Calculated properties

reaction AlI3* → AlI2* + I* on Al-terminated γ-TiAl(110) precovered with 3.7 CH3CH(CH3)O per nm², 1.37 nm² cell / r²SCAN+rVV10//rev-vdW-DF2 (remark: the same calculation in rev-vdW-DF2 missed its lab check on clean surfaces' barriers; the surface itself rearranges; the layer rearranges into a higher form than its reference, and a lower one may exist; it may split as it lands; the saddle has no imaginary mode on a rigid slab; the search may have missed a lower arrangement of the layer; the barrier may be too low, as DFT didn't follow the whole path; an earlier saddle may be higher; the slab's lower magnetic state isn't used) / activation barrier from the adsorbed reactant: 0.27 eV
a 6-atom Au cluster on hydroxylated monoclinic HfO2(-111), with 2.3 terminal OH and 2.3 bridging OH per nm², lowest form found, unreacted with the surface / rev-vdW-DF2 (remark: the same calculation in r2SCAN+rVV10 missed its lab check; rests on an intact structure that is metastable against reacting with the surface; the flat form isn't level) / binding energy per atom against isolated adatoms (positive if bound): 1.39 eV / energy to detach one atom as an isolated adatom: 2.01 eV / energy per atom relative to the bulk metal: 1.00 eV / binding energy per atom against free atoms (positive if bound): 2.37 eV / energy to split into adsorbed clusters of 4 and 2 atoms: 0.43 eV / energy to split into adsorbed clusters of 3 and 3 atoms: 2.16 eV